crystal & space group & system & method & remark & O 1s BE shift referenced to the same crystallographic site in the pristine host [eV] & O 1s core-level shift with respect to the site-averaged pristine bulk value [eV] & O 1s initial-state CLS vs. the equivalent site in defect-free bulk [eV] & core-hole screening component of the oxygen 1s XPS chemical shift vs. the same crystallographic site in the defect-free crystal [eV] \\
\hline
IGZO (InGaZnO4) & P2/m & gallium-on-zinc antisite (GaZn), Ga and Zn ordered in rows, charge +1, atom: O with 3 Ga at 1.90 to 1.95 Å and 1 Zn at 2.42 Å, 1.9 Å from the defect & r2SCAN ΔSCF & such values missed their lab check & 0.80 & 1.07 & 0.79 & 0.01 \\